compound	system	theory	remark	result
cobalt cluster (n = 4) on a bare monoclinic-phase ZrO2(-111) substrate	putative global minimum, unreacted with the surface	DFT (PBEsol)	the same calculation in r2SCAN+rVV10 missed its lab check	energy per atom relative to the bulk metal 2.06 eV; binding energy per atom against free atoms (positive if bound) 3.76 eV; energy to split into adsorbed clusters of 2 and 2 atoms 2.43 eV
TaCl5 on clean Si0.5Ge0.5(100), p(2×2) reconstruction with asymmetric (buckled) dimers	molecular adsorbate, areal density 0.82 nm⁻²	rev-vdW-DF2//r2SCAN+rVV10	the same calculation in r2SCAN+rVV10 missed its lab check; partly dissociated, with a bond stretched by over 18%; one random arrangement of the alloy	adsorption energy (negative if bound) -1.70 eV
single O atom inserted into amorphous W4N	one supercell, highest-energy transition state of the easiest percolating path, with W atoms at 1.91, 1.99 and 2.04 Å, ZPE not included	PBEsol on rescaled r2SCAN geometries	not checked against measurements; a most stable site has a host atom moved to another place, and a lower one may have been missed; for H in metallic glasses such barriers are mostly above the measured ones; a learned potential made the glass	activation energy of diffusion 2.36 eV
a Si vacancy near the interface of SiO2 on 4H-SiC(1-100)	1.0 Å into the 4H-SiC from interface 1, at a site bonded to 3 C + 1 O	r2SCAN meta-GGA	one site in one model; one charge is only metastable; the defect moves or rebonds away from this site; includes a wider rearrangement of the stack; its rebonding leaves an atom further out short of a bond; the same calculation in HSE06 missed its lab check	transition level above valence band of 4H-SiC (-1/-4) 3.22 eV